Calculated properties

crystal  space group  functional  calculated band gap [eV]
CaRuGa2  R-3m  WC  0.0